DFT results

LaRh4Sn6 (I-42m, tetragonal), indium on the tin site (In_Sn) (site 1 of 2), substituted fraction x = 1/18 by r²SCAN+SOC → DOS within ~0.4 eV of EF 0.368 states/eV per atom
InAl3As3Sb (C2), neutral As-on-Al antisite (next to 2 As and 2 Sb), 48-atom cell, from the pure elements by PET-OMat-S (machine-learned potential) → E_form 1.55 eV
cubic HgTe (F-43m, cubic), germanium on the tellurium site (Ge_Te), substituted fraction x = 1/27 by r²SCAN+D3(BJ)-ATM → calculated occupied-unoccupied gap 0.000 eV
Zn2CrAl3O8 (R-3m, rhombohedral), neutral zinc vacancy (V_Zn), calculated in a cell of 28 atoms by r²SCAN+rVV10 → total spin moment per cell 4 Bohr magnetons
Fe2Pt2Ni3 (C2/m, monoclinic), (100) slab, film thickness 4.1 Å by PBEsol+DMFT → max. long-lived d moment (PM state) 2.819 Bohr magnetons, maximum instantaneous local moment of a d shell 2.958 Bohr magnetons
Ni6BSi2 (P31m, trigonal) by MS-B86bl → DOS within ~0.4 eV of EF 0.473 states/eV per atom
ordered In0.5Ga1.5NSb (Cm, monoclinic), (010) slab, film thickness 3.8 Å by hybrid DFT (HSE06) → calculated energy band gap 2.53 eV
MgFeF4 (C2/c, monoclinic), (001) slab, film thickness 7.1 Å by DFT-PBEsol → valence band maximum below the vacuum level 4.58 eV
Si2CSn (Fmm2) by PET-OMat-S (machine-learned potential) → E_form 0.39 eV/atom
HfSnPtS6 (P312, trigonal), two-dimensional crystal, 1 ML by EV93 → conduction band minimum below the vacuum level 4.35 eV
In2CoNiSb2 (R3m, rhombohedral), (11-20) slab, film thickness 4.3 Å by HSE12 (remark: doubtful: it includes the strain energy of another functional's geometry) → γ_surf 0.87 J/m2
MnPd2Ga, (100) slab, thickness ≈ 8 Å, indexed as {110} in the underlying tetragonal cell by DFT (r2SCAN) → net magnetic moment μ 1.17 μ_B/atom
Pt5B2 (C2/c, monoclinic) by PET-OMat-S (machine-learned potential) → E_form -0.21 eV/atom
BaBiBO4 (C2/m, monoclinic), (110) slab, film thickness 9.5 Å by TM (remark: doubtful: it includes the strain energy of another functional's geometry) → γ_surf 0.78 J/m2
Ba4Co3NiGa8 (Cm, monoclinic) by HISS (remark: doubtful: it includes the strain energy of another functional's geometry) → ΔH_mix relative to BaNiGa2 (Cmcm) and BaCoGa2 (Cmcm) -0.784 meV per atom
ordered Zr0.5Ti0.5IrCoZn (P-4m2, tetragonal), scandium on the titanium site (Sc_Ti), substituted fraction x = 1/4 by DFT (LDA) (remark: doubtful: the average over energy may be far from the value at the Fermi level itself, and can even change the other way) → DOS within ~0.4 eV of EF 0.425 states/eV per atom
SrTiF6 (Fm-3m, cubic), (001) slab, film thickness 12.8 Å by HISS (remark: doubtful: it includes the strain energy of another functional's geometry) → γ_surf 0.28 J/m2
Ti2PdN (P63/mmc, hexagonal), neutral palladium self-interstitial (Pd_i), 32-atom cell, chemical potentials of the pure elements by DFT-PBEsol → E_form 4.67 eV
TaNbN2 (P-62m), neutral N vacancy, 36-atom cell by hybrid DFT (HSE06) → DOS within ~0.4 eV of EF 0.188 states/eV per atom
SnSi2Ge6C (Cm, monoclinic) by MACE-MPA-0 (machine-learned potential) → K0 66 GPa
Zn12Si5GeO24 (P1, triclinic) by DFT-PBEsol → electron effective mass m* 0.35 m_0
TaPd2Zn, (110) slab, approximately 8 Å thick by DFT-PBEsol → workfunction 4.58 eV
Nb2Mn3Si (P63/mmc, hexagonal) by hybrid DFT (HSE06) → DOS within ~0.4 eV of EF 0.594 states/eV per atom, degree of spin polarisation around EF 15.80 %, maximum atom-resolved spin moment 3.848 Bohr magnetons
Fe5Co3Pt8 (Pm, monoclinic), neutral antisite cobalt on the iron sublattice (Co_Fe) (site 4 of 5), 32-atom cell, chemical potentials of the pure elements by SOGGA11 (remark: doubtful: it includes the strain energy of another functional's geometry) → E_form 0.27 eV
La3Pt7Ag2 (C2/m, monoclinic), neutral silver vacancy (V_Ag), calculated in a cell of 36 atoms by hybrid DFT (HSE06) → DOS within ~0.4 eV of EF 0.411 states/eV per atom
PtSbAs (P21/c, monoclinic), (001) slab, film thickness 12.5 Å by SevenNet-l3i5 (machine-learned potential) → γ_surf 0.56 J/m2
CaPtSiGe2 (I4mm, tetragonal) by DFT (r2SCAN) → a-axis lattice constant 4.379 angstrom, length of lattice vector c 9.904 angstrom
VIrCoAl (F-43m, cubic) by DFT-PBEsol → calculated energy band gap 0.00 eV
Sr3V2O8 (C2), (100) surface, 4.4 Å film by BLYP → conduction band minimum below the vacuum level 1.04 eV
ordered Sn0.6Ge0.4 (C2, monoclinic), antimony on the tin site (Sb_Sn) (site 1 of 6), substituted fraction x = 1/18 by hybrid DFT (HSE06) → DOS within ~0.4 eV of EF 0.133 states/eV per atom
Fe2NiTe2 (Ibam) by r²SCAN+rVV10 → atomic volume 20.2 Å³ per atom
C15 NbCr2 (Fd-3m, cubic), iridium on the chromium site (Ir_Cr), substituted fraction x = 1/16 by vdW-DF2 → DOS within ~0.4 eV of EF 1.298 states/eV per atom